DFT results

We ran RPA@r2SCAN on ordered Mg₀.₅Cd₀.₅Cl (space group R-3m) (remark: doubtful: it includes the strain energy of another functional's geometry) and found that its formation energy per atom is -1.45 eV per atom.
We ran r2SCAN on NaLi₂MoO₄ (space group P-42₁m) and found that its formation energy per atom is -1.75 eV per atom.
We ran PBEsol on Sr4CoAg3 (space group R-3m) (remark: not the ground state) and found that its formation energy per atom is 0.03 eV per atom.
When C₇H₇ClO₄ (space group P-1) is calculated with r2SCAN+D3(BJ), the formation energy per atom is -0.57 eV per atom.
We ran rev-vdW-DF2 on HgSnSeTe (space group P6₃mc) and found that its formation energy per atom is -0.10 eV per atom.
When Fe2CoPd (space group I4/mmm) is calculated with vdW-DF2, the formation energy per atom is 0.05 eV per atom.
We ran MACE-MPA-0 (machine-learned potential) on Mg₃Y₃PtCoAl (space group P-6) and found that its formation energy per atom is -0.44 eV per atom.
We ran HSE06 on Co₄ZnIn₃ (space group P4/mmm) and found that its formation energy per atom is 0.37 eV per atom.
We ran PET-OMat-S (machine-learned potential) on GaAsS₄ (space group I-4) and found that its formation energy per atom is -0.25 eV per atom.
We ran r2SCAN on ordered Hg₀.₅Zn₀.₅O (space group I4₁/amd) and found that its formation energy per atom is -0.83 eV per atom.
When BeHgGeSe4 (space group I-4) is calculated with PBEsol+D3(BJ), the formation energy per atom is -0.35 eV per atom.
When YPd₂Zn (space group Pmma) is calculated with PBEsol, the formation energy per atom is -0.66 eV per atom.